Calculated properties

| Crystal | Case | Theory | Remark | Mean length of the bonds involved in the stretch [Å] |
|---|---|---|---|---|
| α-cristobalite SiO$_{2}$(101) surface with 4.9 single silanol groups per nm² | band of the antisymmetric Si-O stretch of O bonded to two Si (one mode per cell) at the reacting site after the step O-H* + SiMe3(NMe2) → O-SiMe3* + HNMe2, cell area 1.6 nm² | DFT-PBEsol | the product may have lower forms | 1.633 |